Calculated properties

crystal, symmetry, functional, conduction-band effective mass [m₀]
NaO, Immm, BLYP, 0.81
SrCaPb₂TeSeS₂, Pm, DFT (PBEsol), 0.22